Simulation summary

RPBE on r2SCAN geometries run on Re on Ni's site in amorphous Ni50Zr50, mean over sites (remark: not checked against measurements; a learned potential made the glass; only 1 site gave a value; sites were chosen for an easy hop of the host's atom) finished: vacancy binding energy, E_b, with a neighbouring Ni vacancy (positive if attractive) = -0.18 eV, vacancy-mediated migration barrier into an adjacent Ni vacancy = 0.71 eV
r²SCAN run on amorphous Ni₅₀Ta₅₀ with one Ni atom replaced by Na, mean value over the sites sampled (remark: not checked against measurements; a learned potential made the glass; only 1 site gave a value; sites were chosen for an easy hop of the host's atom) finished: vacancy binding energy, E_b, with a neighbouring Ni vacancy (positive if attractive) = 0.00 eV